{"compound": "Pt2ZnCu5", "space_group": "I4/mmm", "method": "LDA", "density of states within about 0.2 eV of the Fermi energy [states/eV per atom]": 0.233}
{"compound": "V2MoCr", "space_group": "F-43m", "method": "HSE06", "density of states within about 0.2 eV of the Fermi energy [states/eV per atom]": 0.756, "Fermi velocity averaged over the Fermi surface [10⁵ m/s]": 5.628}
{"compound": "W4GaGeC2", "space_group": "P-6m2", "system": "with the lattice vectors of V4GaGeC2", "method": "PBEsol", "density of states within about 0.2 eV of the Fermi energy [states/eV per atom]": 0.467}
{"compound": "Ti4C3", "space_group": "C2/m", "system": "with the lattice vectors of V4C3", "method": "r2SCAN", "density of states within about 0.2 eV of the Fermi energy [states/eV per atom]": 0.291}
{"compound": "Si5C", "space_group": "I-4m2", "method": "r2SCAN", "density of states within about 0.2 eV of the Fermi energy [states/eV per atom]": 0.031}
{"compound": "Co2CuAl3", "space_group": "Cmmm", "method": "LDA", "density of states within about 0.2 eV of the Fermi energy [states/eV per atom]": 0.588}
{"compound": "LaSc2InN4", "space_group": "Pmmm", "system": "with the lattice vectors of YSc2InN4", "method": "PBEsol", "density of states within about 0.2 eV of the Fermi energy [states/eV per atom]": 0.133}
{"compound": "Cu5SnSi", "space_group": "P4/mmm", "method": "r2SCAN", "density of states within about 0.2 eV of the Fermi energy [states/eV per atom]": 0.267}
{"compound": "AlB2-type VB2", "space_group": "P6/mmm", "system": "+1.5% shear, axes [0001] and [1-100]", "method": "HLE17", "density of states within about 0.2 eV of the Fermi energy [states/eV per atom]": 0.429, "Fermi velocity averaged over the Fermi surface [10⁵ m/s]": 4.308}
{"compound": "Mg4CuAg2", "space_group": "R-3m", "method": "TASK", "density of states within about 0.2 eV of the Fermi energy [states/eV per atom]": 0.253}
{"compound": "MgY3O", "space_group": "Pmmm", "method": "r2SCAN", "density of states within about 0.2 eV of the Fermi energy [states/eV per atom]": 0.740, "orientationally averaged unscreened plasma frequency [eV]": 3.454, "(ρλ)_avg over directions [10⁻¹⁶ Ω m²]": 16.46}
{"compound": "TiPd", "space_group": "P4/nmm", "method": "AM05", "density of states within about 0.2 eV of the Fermi energy [states/eV per atom]": 1.035}
{"compound": "VSeCl", "space_group": "C2/m", "method": "rVV10", "density of states within about 0.2 eV of the Fermi energy [states/eV per atom]": 0.533, "spin polarization ratio near the Fermi energy [%]": -33.48, "max. atomic spin moment ms [μB]": 0.374}
{"compound": "TiIrAuCu", "space_group": "Pmmm", "method": "HSE06", "density of states within about 0.2 eV of the Fermi energy [states/eV per atom]": 0.610, "Fermi velocity averaged over the Fermi surface [10⁵ m/s]": 3.615}
{"compound": "LaAg2Al2", "space_group": "I4/mmm", "method": "r2SCAN", "density of states within about 0.2 eV of the Fermi energy [states/eV per atom]": 0.557}
{"compound": "HfTaSi", "space_group": "Ima2", "system": "with the lattice vectors of HfZrSi", "method": "PBEsol", "density of states within about 0.2 eV of the Fermi energy [states/eV per atom]": 0.589}
{"compound": "Cu2Al", "space_group": "C2/m", "system": "with the lattice vectors of Ag2Al", "method": "r²SCAN+SOC", "density of states within about 0.2 eV of the Fermi energy [states/eV per atom]": 0.329}
{"compound": "FeCo2Pd", "space_group": "P4mm", "method": "r2SCAN", "remark": "doubtful: it relaxed to a cell whose proportions differ from the given one's by over 8%", "density of states within about 0.2 eV of the Fermi energy [states/eV per atom]": 0.734, "Fermi velocity averaged over the Fermi surface [10⁵ m/s]": 3.429, "spin polarization ratio near the Fermi energy [%]": -67.19, "Hill shear modulus [GPa]": 67.94, "aggregate Young's modulus Y (VRH) [GPa]": 182.2, "elastic stiffness constant C11 [GPa]": 289.4}
{"compound": "Sc3Ru2Pt", "space_group": "Cmmm", "system": "with the lattice vectors of Sc3Ru2Ni", "method": "PBEsol", "density of states within about 0.2 eV of the Fermi energy [states/eV per atom]": 0.404, "orientationally averaged unscreened plasma frequency [eV]": 5.565, "(ρλ)_avg over directions [10⁻¹⁶ Ω m²]": 11.48}
{"compound": "TaNbMoP3", "space_group": "R3", "method": "PBEsol", "density of states within about 0.2 eV of the Fermi energy [states/eV per atom]": 0.413, "Hill shear modulus [GPa]": 134.3, "aggregate Young's modulus Y (VRH) [GPa]": 333.6, "elastic stiffness constant C11 [GPa]": 318.2, "elastic stiffness constant C12 [GPa]": 115.3, "elastic stiffness constant C13 [GPa]": 170.3}
{"compound": "Ta3NbW2", "space_group": "P4/mmm", "method": "PBEsol", "density of states within about 0.2 eV of the Fermi energy [states/eV per atom]": 0.945}
{"compound": "η-AuSn4", "space_group": "Ccce", "system": "-0.8% uniaxial strain parallel to [001]", "method": "r²SCAN+SOC", "density of states within about 0.2 eV of the Fermi energy [states/eV per atom]": 0.411, "ΔE vs. the undeformed cell [meV/atom]": 0.370, "tension-positive uniaxial stress [GPa]": -0.588}
{"compound": "Sc2PSb", "space_group": "P4/mmm", "method": "LDA+U", "density of states within about 0.2 eV of the Fermi energy [states/eV per atom]": 0.143}
{"compound": "NbMoSeTe3", "space_group": "P3m1", "method": "HSE06", "density of states within about 0.2 eV of the Fermi energy [states/eV per atom]": 0.136, "spin polarization ratio near the Fermi energy [%]": -60.58, "max. atomic spin moment ms [μB]": 0.602}
{"compound": "Ti2CN", "space_group": "I4_1/amd", "method": "r2SCAN", "density of states within about 0.2 eV of the Fermi energy [states/eV per atom]": 0.304}
{"compound": "Rh2In3", "space_group": "P-3m1", "system": "-2.4% uniaxial strain along [0001]", "method": "HSE06", "density of states within about 0.2 eV of the Fermi energy [states/eV per atom]": 0.534, "ΔE vs. the undeformed cell [meV/atom]": 6.859, "tension-positive uniaxial stress [GPa]": -4.685}
{"compound": "TaVW2", "space_group": "P2/m", "method": "HSE06", "density of states within about 0.2 eV of the Fermi energy [states/eV per atom]": 0.689, "Fermi velocity averaged over the Fermi surface [10⁵ m/s]": 5.681}
{"compound": "Pt3PdSi2", "space_group": "C222", "method": "HSE12s", "density of states within about 0.2 eV of the Fermi energy [states/eV per atom]": 0.220}
{"compound": "HfZn5", "space_group": "Cmmm", "method": "LDA", "density of states within about 0.2 eV of the Fermi energy [states/eV per atom]": 0.350}
{"compound": "Sr2CoAuP2", "space_group": "P-6m2", "method": "MGGAC", "density of states within about 0.2 eV of the Fermi energy [states/eV per atom]": 0.539}
{"compound": "CoCu2In2", "space_group": "P3m1", "system": "with the lattice vectors of CoAu2In2", "method": "r2SCAN", "density of states within about 0.2 eV of the Fermi energy [states/eV per atom]": 0.417, "spin polarization ratio near the Fermi energy [%]": -32.97, "max. atomic spin moment ms [μB]": 1.944}
{"compound": "IrNi", "space_group": "Pm-3m", "method": "PBEsol", "density of states within about 0.2 eV of the Fermi energy [states/eV per atom]": 1.156, "Fermi velocity averaged over the Fermi surface [10⁵ m/s]": 4.035, "elastic stiffness constant C11 [GPa]": 303.1, "elastic stiffness constant C12 [GPa]": 313.7, "elastic stiffness constant C44 [GPa]": 226.3}